Calculated properties

When Nb in place of one W atom 4.4 Å below the W(110) surface is calculated with rev-vdW-DF2, the Nb z-coordinate relative to the top atoms of the clean slab (positive towards vacuum) is -4.41 angstrom, the off-center displacement of Nb is 0.01 angstrom, the shortest d(Nb–W) is 2.76 angstrom, the q_Bader(Nb) is 0.70 e and the Δr_max (host atoms) is 0.02 angstrom.
When one Nb atom filling a single Ni vacancy 3.8 Å beneath the Si-terminated (111) facet of NiSi2 is calculated with rev-vdW-DF2 (remark: a whole plane shifted sideways, so it may depend on the slab's size), the Nb z-coordinate relative to the top atoms of the clean slab (positive towards vacuum) is -3.56 angstrom, the off-center displacement of Nb is 0.25 angstrom, the shortest d(Nb–Si) is 2.50 angstrom, the q_Bader(Nb) is 0.63 e and the Δr_max (host atoms) is 0.62 angstrom.
We ran rev-vdW-DF2 on Nb in place of one Sc atom 0.2 Å below the Al/Sc-terminated Al3Sc(111) surface (remark: run without spin, though it may be magnetic) and found that its Nb z-coordinate relative to the top atoms of the clean slab (positive towards vacuum) is -0.47 angstrom, its off-center displacement of Nb is 0.23 angstrom, its shortest d(Nb–Al) is 2.69 angstrom, its q_Bader(Nb) is -0.39 e and its Δr_max (host atoms) is 0.06 angstrom.